Simulation summary

clean W(110) surface, reaction SiH2(NEt2)2 → SiH2(NEt2)* + NEt2* (SiH2(NEt2)2 = bis(diethylamino)silane) at a full inhibitor layer of butanethiol (bound by BuSH → C4H9S* + ½ H2; 6.1 per nm²), in-plane cell area 1.48 nm² | rev-vdW-DF2//r2SCAN+rVV10 (remark: not checked against measurements; from a constrained structure, not a true saddle; the inhibitors move aside, over an unknown barrier) | transition-state energy (relative to the separated reactants) 8.73 eV | activation barrier (from the adsorbed state) 9.14 eV | shift of the transition-state energy by the inhibitor (inhibited less uninhibited surface, each at its best site) 11.86 eV
bare amorphous HfO2, reaction [C6H6N]* + MoO2Cl2 → Cl* + [C6H6N]MoO2Cl at a full inhibitor layer of aniline (bound by aniline → C6H6N* + H*; 1.7 per nm²), 1.19 nm² cell, gas at 10 Pa | transition-state theory on optB88-vdW//r2SCAN+rVV10 (remark: not checked against measurements; one patch of a glass that a learned potential made; with estimated vibrations) | Arrhenius activation energy of desorption of the gaseous product (400 °C) 0.71 eV | log10 of the rate constant of desorption of the gaseous product in s⁻¹ (400 °C) 12.7
bare TiN(100), reaction [C4H9S]* + ZnEt2 → Et* + [C4H9S]ZnEt (ZnEt2 = diethylzinc) at a full inhibitor layer of butanethiol (bound by BuSH → C4H9S* + ½ H2; 5.6 per nm²), less one molecule per cell,, 1.78 nm² cell | r2SCAN+rVV10 (remark: the reference layer relaxed to a lower form) | Bader charge of the reacting Ti atom at the transition state 1.93 e | Bader charge of the reacting S atom at the transition state -0.59 e | Bader charge of the reacting Zn atom at the transition state 0.85 e | Bader charge of the reacting C atom at the transition state -0.50 e
clean Ru(0001) surface, reaction RuO4 → RuO3* + O* at a full inhibitor layer of butyltrihydroxysilane (bound by Si(nBu)(OH)3 → SiC4H11O3* + ½ H2; 5.1 per nm²), 1.57 nm² periodic slab, gas held at 10 Pa | transition-state theory on optB88-vdW//r2SCAN+rVV10 (remark: not checked against measurements; from a constrained structure, not a true saddle; other bonds change too; the adsorbed precursor is ionized, so this holds only at about one per cell; with estimated vibrations) | log10 of the net rate per site in s⁻¹, ignoring competing reactions (150 °C) 4.3 | log10 of the net rate per site in s⁻¹, ignoring competing reactions (250 °C) 4.3 | log10 of the net rate per site in s⁻¹, ignoring competing reactions (350 °C) 4.2
amorphous MoO3 with 4.1 OH/nm² (model of the native oxide on Mo), reaction Ru(tmm)(CO)3 → Ru(tmm)(CO)2* + CO (Ru(tmm)(CO)3 = tricarbonyl(trimethylenemethane)ruthenium) at a full inhibitor layer of bis(dimethylamino)dimethylsilane (bound by SiMe2(NMe2)2 + H* → SiC4H12N* + C2H7N; 2.0 per nm²), 1.46 nm² periodic slab, gas held at 10 Pa | transition-state theory on r2SCAN+rVV10 (remark: not checked against measurements; a structure isn't fully relaxed; from a constrained structure, not a true saddle; one patch of a glass that a learned potential made; with estimated vibrations) | log10 of the prefactor of the reaction from the adsorbed state in s⁻¹ (250 °C) 14.0 | log10 of the rate constant of the reaction from the adsorbed state in s⁻¹ (250 °C) -4.4
amorphous SiO2 with 4.1 OH per nm², reaction [C6H5O3P]H* + MoO2Cl2 → [C6H5O3P]MoO2Cl* + HCl at a full inhibitor layer of phenylphosphonic acid (bound by PhPO3H2 + OH* → PC6H6O3* + H2O; 3.4 per nm²), less one molecule per cell,, 1.45 nm² cell | HSE06-D3(BJ)//r2SCAN+rVV10 (remark: not checked against measurements; one patch of a glass that a learned potential made; the slab has a lower form) | transition-state energy (relative to the separated reactants) -0.46 eV | activation barrier (from the adsorbed state) 1.08 eV
NH2- and H-passivated Si(100)-(2×1) with one of each on every dimer and the NH2 groups lined up on a single side of the row, tetrakis(dimethylamido)hafnium adsorbed on a full inhibitor layer of butanethiol (bound by BuSH + NH2* → C4H9S* + NH3; 3.4 per nm²), in-plane cell area 1.18 nm² | rev-vdW-DF2//r2SCAN+rVV10 (remark: not checked against measurements) | molecular adsorption energy (negative if bound) -0.60 eV
bare NiAl(110) slab, bis(ethylcyclopentadienyl)ruthenium adsorbed on a full inhibitor layer of butanethiol (bound by BuSH → C4H9S* + ½ H2; 6.5 per nm²), less one molecule per cell,, 0.92 nm² periodic slab, gas held at 10 Pa | transition-state theory on optB88-vdW//r2SCAN+rVV10 (remark: not checked against measurements; the reference layer relaxed to a lower form; with estimated vibrations) | log10 of the equilibrium fractional coverage by the intact molecule, ignoring reactions (250 °C) -5.2